{"compound": "a-SiO2 (4.1 Si-CH3/nm²)", "system": "reaction HfCl4 → HfCl3* + Cl* (opening one of the surface's Si-O bonds), A = 1.45 nm², P = 10 Pa", "method": "transition-state theory on ωB97M-V//r2SCAN+rVV10", "remark": "r2SCAN+rVV10 missed its lab check on sticking probabilities; an unconfirmed saddle; may include the release of crowding strain; one patch of a glass that a learned potential made; the slab may have a lower form; with estimated vibrations", "log10 of the site-normalized net reaction rate in s⁻¹ at 150 °C, with competing channels neglected": -11.8, "log10 of the site-normalized net reaction rate in s⁻¹ at 250 °C, with competing channels neglected": -9.5, "log10 of the site-normalized net reaction rate in s⁻¹ at 350 °C, with competing channels neglected": -7.9, "log10 of the site-normalized net reaction rate in s⁻¹ at 450 °C, with competing channels neglected": -6.7}
{"compound": "NH2/NH-terminated amorphous Si3N4 (4.3 NH2/nm², 4.3 NH/nm²)", "system": "reaction [C2H3O2]* + Hf(NEtMe)4 → NEtMe* + [C2H3O2]Hf(NEtMe)3 (Hf(NEtMe)4 = tetrakis(ethylmethylamido)hafnium) at a full inhibitor layer of acetic acid (bound by AcOH + NH2* → C2H3O2* + NH3; 4.3 per nm²), A = 1.16 nm², P = 10 Pa", "method": "transition-state theory on rev-vdW-DF2//r2SCAN+rVV10", "remark": "not checked against measurements; crowded by its periodic images; from a constrained structure, not a true saddle; its edge-sharing tetrahedra may be unusually reactive; one patch of a glass that a learned potential made; the slab has a lower form; with estimated vibrations", "log10 of the site-normalized net reaction rate in s⁻¹ at 150 °C, with competing channels neglected": -31.7, "log10 of the site-normalized net reaction rate in s⁻¹ at 250 °C, with competing channels neglected": -27.0, "log10 of the site-normalized net reaction rate in s⁻¹ at 350 °C, with competing channels neglected": -23.7}
{"compound": "amorphous WO3 with 4.1 OH/nm² (model of the native oxide on W)", "system": "reaction BuSH → SBu* + H* (by S-H scission; BuSH = butanethiol), A = 1.46 nm², P = 10 Pa", "method": "transition-state theory on ωB97M-V//r2SCAN+rVV10", "remark": "r2SCAN+rVV10 missed its lab check on sticking probabilities; one patch of a glass that a learned potential made; the product can fall back, so it assumes a further step that takes 1 s; with estimated vibrations", "log10 of the site-normalized net reaction rate in s⁻¹ at 150 °C, with competing channels neglected": -10.7, "log10 of the site-normalized net reaction rate in s⁻¹ at 250 °C, with competing channels neglected": -11.2, "log10 of the site-normalized net reaction rate in s⁻¹ at 350 °C, with competing channels neglected": -11.6, "log10 of the site-normalized net reaction rate in s⁻¹ at 450 °C, with competing channels neglected": -11.8}
{"compound": "clean ruthenium (0001) surface", "system": "reaction [C2H3O2]* + AlMe3 → Me* + [C2H3O2]AlMe2* (AlMe3 = trimethylaluminium) at a full inhibitor layer of acetic acid (bound by AcOH → C2H3O2* + ½ H2; 7.6 per nm²), less one molecule per cell,, A = 1.57 nm², P = 10 Pa", "method": "transition-state theory on r2SCAN+rVV10", "remark": "not checked against measurements; a higher saddle may lie on the way; an unconfirmed saddle; with estimated vibrations", "log10 of the site-normalized net reaction rate in s⁻¹ at 150 °C, with competing channels neglected": -0.2, "log10 of the site-normalized net reaction rate in s⁻¹ at 250 °C, with competing channels neglected": -0.5, "log10 of the site-normalized net reaction rate in s⁻¹ at 350 °C, with competing channels neglected": -0.5}